First-principles data

crystal	space group	case	method	remark	result
HfSn3S4Se2Te2	Cm	-2.4% biaxial strain in the (001) plane	r²SCAN+D3(BJ)	-	density of states within about 0.4 eV of the Fermi level 0.198 states/eV per atom; energy relative to the unstrained cell 6.039 meV/atom; mean in-plane stress, positive in tension -1.559 GPa
Ir4Mg2SrSi4	I-42m	-3% strain along [100], no Poisson relaxation	GGA-PBEsol	-	density of states within about 0.4 eV of the Fermi level 0.378 states/eV per atom; energy relative to the unstrained cell 11.98 meV/atom; uniaxial stress, positive in tension -7.321 GPa
ReWMoTaSe8	Pmm2	-	SCAN	-	density of states within about 0.4 eV of the Fermi level 0.376 states/eV per atom
TiVPt2Se8	P2/m	-	HSE	-	density of states within about 0.4 eV of the Fermi level 0.241 states/eV per atom; spin polarisation near the Fermi level 29.04 %; largest spin moment on one atom 1.783 μB
Ga2InZn3Co8Ti2	I4/mmm	at the lattice parameters of Ti2Rh8Zn3InGa2	GGA-PBEsol	-	density of states within about 0.4 eV of the Fermi level 0.738 states/eV per atom
Ni9GeSb2	P4/mmm	-3% strain along [001], no Poisson relaxation	HSE	-	density of states within about 0.4 eV of the Fermi level 0.406 states/eV per atom; energy relative to the unstrained cell 9.934 meV/atom; uniaxial stress, positive in tension -9.010 GPa
UIrSi	Pnma	-	r²SCAN	-	density of states within about 0.4 eV of the Fermi level 0.994 states/eV per atom; spin polarisation near the Fermi level 32.80 %; largest spin moment on one atom 1.826 μB
Sc8SeS5Te6	Pm	-	vdW-DF-cx	-	density of states within about 0.4 eV of the Fermi level 0.165 states/eV per atom
Zn2Ni9Fe	P4/mmm	at 7.5 GPa	MGGAC	-	density of states within about 0.4 eV of the Fermi level 0.638 states/eV per atom; spin polarisation near the Fermi level -48.99 %; largest spin moment on one atom 3.154 μB
ZrCo6Ge4Si2	P-6m2	+3% biaxial strain in the (0001) plane	GGA-PBEsol	-	density of states within about 0.4 eV of the Fermi level 0.720 states/eV per atom; energy relative to the unstrained cell 23.54 meV/atom; mean in-plane stress, positive in tension 9.625 GPa
C10H6Br2AgI4N2	P-1	at the lattice parameters of C10H6Br2CuI4N2	r²SCAN+D3(BJ)	doubtful: a missing or small moment may come from starting with too little spin, or none	density of states within about 0.4 eV of the Fermi level 0.113 states/eV per atom
USbBi	P4/nmm	(001)-plane biaxial strain: +3.6%	GGA-PBEsol	-	density of states within about 0.4 eV of the Fermi level 2.389 states/eV per atom; largest spin moment on one atom 2.087 μB; energy relative to the unstrained cell 37.82 meV/atom; mean in-plane stress, positive in tension 5.577 GPa
Al4In2N3P3	P3m1	at the lattice parameters of In2Al4N3As3	rSCAN	-	density of states within about 0.4 eV of the Fermi level 0.044 states/eV per atom
Mo6W2Nb3Ta	Immm	-	LAK	-	density of states within about 0.4 eV of the Fermi level 0.487 states/eV per atom
Bi4Ti4Cd3Mg	Amm2	-	GGA-PBEsol	doubtful	density of states within about 0.4 eV of the Fermi level 0.650 states/eV per atom
AgSb2Br12	P-1	-	rVV10	-	density of states within about 0.4 eV of the Fermi level 0.644 states/eV per atom; shear modulus (Hill average) 6.98 GPa; Young's modulus (Hill average) 18.70 GPa; Poisson's ratio (Hill average) 0.339
phosphorus pentaiodide	P4/nmm	at 8 GPa	r²SCAN+D3(BJ)	doubtful	density of states within about 0.4 eV of the Fermi level 0.489 states/eV per atom
C26H12Cl4GaS14	P21/m	-	r²SCAN+rVV10	doubtful: the average over energy may be far from the value at the Fermi level itself, and can even change the other way	density of states within about 0.4 eV of the Fermi level 0.054 states/eV per atom
Re3VTe8	R-3m	-	rev-vdW-DF2	-	density of states within about 0.4 eV of the Fermi level 0.749 states/eV per atom
Ru6Al4CuNi	P3m1	on the lattice of Ru6Co4CuNi	HSE	-	density of states within about 0.4 eV of the Fermi level 0.456 states/eV per atom
SnW2TaS8	P3m1	-	rev-vdW-DF2	-	density of states within about 0.4 eV of the Fermi level 0.232 states/eV per atom
TaNbNi2Si2	Pmn21	at 12 GPa	HSE	-	density of states within about 0.4 eV of the Fermi level 0.380 states/eV per atom
Co2CuFeLa4Ge8	Cm	at 5 GPa	GGA-PBEsol	-	density of states within about 0.4 eV of the Fermi level 0.564 states/eV per atom
RuCo2PtRh2Al6	Pmm2	-	r²SCAN+rVV10	-	density of states within about 0.4 eV of the Fermi level 0.323 states/eV per atom
Ti2Pt3S4Se6	P3m1	at 2 GPa	rev-vdW-DF2	-	density of states within about 0.4 eV of the Fermi level 0.392 states/eV per atom
Co2SnSeS2	C2/m	-	vdW-DF2	-	density of states within about 0.4 eV of the Fermi level 0.641 states/eV per atom
GaNb3C2	P63/mmc	-	DFT-LDA	-	density of states within about 0.4 eV of the Fermi level 0.316 states/eV per atom
Y3As2Bi	P-3m1	P3m1 order with 33% unlike pairs	DFT-LDA	doubtful: a label or description may not fit the structure that was computed	density of states within about 0.4 eV of the Fermi level 0.201 states/eV per atom
NbTi2VO8	Cmm2	at the lattice parameters of VHf2NbO8	GGA-PBEsol	-	density of states within about 0.4 eV of the Fermi level 0.352 states/eV per atom; spin polarisation near the Fermi level 89.58 %; largest spin moment on one atom 1.613 μB
BiGa2MnO8	Cmmm	at the lattice parameters of MnGa2SbO8	DFT-LDA	-	density of states within about 0.4 eV of the Fermi level 0.270 states/eV per atom; spin polarisation near the Fermi level 55.07 %; largest spin moment on one atom 1.788 μB
FeSrN2	Cmce	(100)-plane biaxial strain: +2.25%	GGA-PBEsol	-	density of states within about 0.4 eV of the Fermi level 0.620 states/eV per atom; energy relative to the unstrained cell 8.316 meV/atom; mean in-plane stress, positive in tension 4.361 GPa
Ta3TiSi2C6	P3m1	-	r²SCAN	-	density of states within about 0.4 eV of the Fermi level 0.235 states/eV per atom